First-principles data

Ag2Bi2O2SeS (P4mm) / r2SCAN meta-GGA / formation energy: -0.71 eV/atom
BaAu4 (I4/mmm) / r2SCAN meta-GGA / formation energy: -0.51 eV/atom
orthorhombic CsF5Te (Pnma, No. 62) / r2SCAN meta-GGA / formation energy: -2.59 eV/atom
orthorhombic BaGePd3 (Imma, No. 74) / r2SCAN meta-GGA / formation energy: -0.65 eV/atom
monoclinic Cl6Li4Zn (Cc, No. 9) / r2SCAN meta-GGA / formation energy: -1.84 eV/atom
monoclinic BrCl7Ni3 (Cm, No. 8) / r2SCAN+U+rVV10 / formation energy: -0.68 eV/atom
rhombohedral Cr2O6SnZn (R3, No. 146) / r2SCAN+U / formation energy: -2.07 eV/atom
Y7Rh2Pd2 (Imm2) / r2SCAN meta-GGA / formation energy: -0.66 eV/atom